* AgTlTe (Cmcm, No. 63): optB86b-vdW (remark: doubtful: it includes the strain energy of another functional's geometry) total-energy difference E − E_Pnma 13.07 meV atom⁻¹